Calculations on the reaction AsH2* → AsH* + H* (decomposition of an adsorbed fragment; the group's H moves to a surface P atom that is three or more bonds from its site, and its As atom bonds to a surface P atom that is three or more bonds from its site) at two bonded surface atoms (Ga-AsH2 and P-H) on GaP(110), otherwise clean (periodic cell with a 1.25 nm² cross section) with r2SCAN+rVV10 yield a length of the new H-P bond in the product of 1.42 Å and a length of the new As-P bond in the product of 2.82 Å.